{"compound": "bcc metallic lithium", "method": "PBEsol", "remark": "doubtful: the k-mesh, or the interpolation on it, may be too coarse", "lattice parameter along the a axis [Å]": 3.437, "calculated density [g/cm3]": 0.568, "average distance from each atom to its closest neighbor [Å]": 2.976, "shortest Li nearest-neighbor distance [Å]": 2.976, "experiment": "a = 3.5 Å (bcc, 298 K), density = 0.534 g/cm³ (at STP)"}
{"compound": "SiO2", "space_group": "Cmcm", "method": "r2SCAN", "lattice parameter along the a axis [Å]": 9.591, "length of lattice vector b [Å]": 10.35, "unit-cell parameter c [Å]": 8.997, "calculated density [g/cm3]": 1.788, "average distance from each atom to its closest neighbor [Å]": 1.604, "distance from oxygen to the closest atom in its first coordination shell [Å]": 1.598, "experiment": "SiO2 (low-tridymite): density = 2.26 g/cm³ (298 K)"}
{"compound": "gallium(III) phosphide", "space_group": "P6_3/mmc, no. 194", "system": "pressure: 1.5 GPa", "method": "rev-vdW-DF2", "lattice parameter along the a axis [Å]": 3.893, "calculated density [g/cm3]": 3.656, "average distance from each atom to its closest neighbor [Å]": 2.248, "average distance from the P site to its 3 nearest neighbors [Å]": 2.248, "experiment": "GaP (F-43m) at ambient pressure: density = 4.13 g/cm³ (theoretical density)"}
{"compound": "MgZn2SeTe2", "space_group": "Imm2, no. 44", "system": "-1.6% isotropic strain within the (001) plane", "method": "PBEsol", "lattice parameter along the a axis [Å]": 4.185, "length of lattice vector b [Å]": 4.218, "unit-cell parameter c [Å]": 18.47, "calculated density [g/cm3]": 4.984, "average distance from each atom to its closest neighbor [Å]": 2.562, "distance from tellurium to the closest atom in its first coordination shell [Å]": 2.607}